| compound | space group | case | functional | theoretical band gap in LDA [eV] |
|---|---|---|---|---|
| Ba2 Ir1 O3 | Immm, #71 | compare: elements | DFT (LDA) | 0.00 |